Q: What does HSE06 give for the complex formed by an O self-interstitial and the H interstitial in cubic yttrium sesquioxide (charge 0, spin 1/2, about C1 symmetry, nucleus: Y with 7 O at 2.25 to 2.47 Å, 2.47 Å from the atom with the most spin) (remark: this charge is never the stable one; the isotropic part lacks core polarization)?
A: The ⁸⁹Y isotropic hyperfine coupling constant is -1.14 MHz and the Y-89 axial HFCC b (A∥ = a_iso + 2b) is -1.50 MHz.